Calculated properties

Formula & Symmetry & Case & Method & Remark & Complete disordering temperature (MLIP-based cluster expansion) [K] \\
\hline
RhCuGa2 intermetallic & #67 & pair: Cu Ga & PET-MAD, in a cluster expansion on structures that the potential relaxed and DFT didn't & or higher & 4000 \\
ScZrBi intermetallic & #139 & pair: Sc Zr & PET-MAD, in a cluster expansion on structures that the potential relaxed and DFT didn't & or higher & 4000 \\